Calculated properties

crystal; symmetry; case; functional; remark; result
scandium telluride (ScTe4); -; thin film exposing the (100) face, t ≈ 13 Å, outermost Te atoms replaced with Se; r²SCAN; -; theoretical min. direct gap 0.321 eV
rubidium sodium rhodium chloride (Rb2NaRhCl6); P-3m1; (11-20) slab, d_slab = 10.4 Å; HSEsol; -; electron affinity (EA) 3.86 eV
MoMn2Al intermetallic; Fm-3m; (110) slab, d_slab = 4.1 Å; GGA-PBEsol; doubtful; specific surface energy 2.62 J/m²
4Ha-niobium diselenide; -; Ag_Nb (site 3 of 3), site fraction 1/12; r2SCAN+D3(BJ); -; "a 3.477 Å; cell parameter along the c axis 25.20 Å; mean distance between the dopant and its 6 nearest neighbours 2.743 Å; per-atom volume change ΔV/V_0 0.439 %"
TiNiAl2 intermetallic; -; thin film exposing the (001) face, approximately 12 Å thick, indexed in the ordered unit cell, with Ag on the outermost Al sites; HSE; -; theoretical band-gap energy 0.00 eV
RuCu4Ni4; I4/mmm; -; GGA-PBEsol; -; total magnetic moment per atom 0.37 μB/atom
CuInHf2O6; R3; neutral In-on-Hf antisite (site 1 of 2), 40-atom cell, from the pure elements; r2SCAN+D3(BJ); doubtful; formation energy E_f 5.66 eV
(0001)-oriented cadmium oxide surface; P6_3/mmc; d_slab = 7.1 Å; HSE; -; "nearest-neighbor distance averaged over all atoms 2.227 Å; film thickness measured between the outermost atomic centers 4.755 Å; smallest interatomic separation 2.227 Å"
GaSBr; Pmn2_1; 2D sheet, 3-layer; r2SCAN+D3(BJ); -; E_vac − E_VBM 6.89 eV
Ta4MnNb5Ni2 intermetallic; C2/m; -; PET-OMat-S (machine-learned potential); -; bulk modulus B 185 GPa
Nb2WCo8Al intermetallic; R3m; Re_W, site fraction 1/4; GGA-PBEsol; -; "average DOS within approximately ±0.4 eV of the Fermi level 1.382 states/eV per atom; DOS spin polarization near E_F -8.27 %; largest on-site spin moment 0.475 μ_B"
LaRhNiAl2; P4/nmm; (100) surface, 8.5 Å film; HSE; doubtful: it includes the strain energy of another functional's geometry; specific surface energy 1.50 J/m²
La6Co2Pd intermetallic; P-31m; (11-20) slab, d_slab = 10.4 Å; HSE12s; -; average DOS within approximately ±0.2 eV of the Fermi level 0.820 states/eV per atom
D022 NbAl3; I4/mmm; V substituting for Al (site 2 of 2), 1 in 27; MACE-MPA-0 (machine-learned potential); -; energy of substitution 1.40 eV
Mn5Ni intermetallic; P-62m; -; r²SCAN; -; ΔH_f 0.40 eV per atom
niobium tungsten silicide (Nb2WSi2); P4/mbm; (101) slab, d_slab = 9.3 Å; r²SCAN; -; "nearest-neighbor distance averaged over all atoms 2.484 Å; film thickness measured between the outermost atomic centers 8.668 Å; smallest interatomic separation 2.360 Å"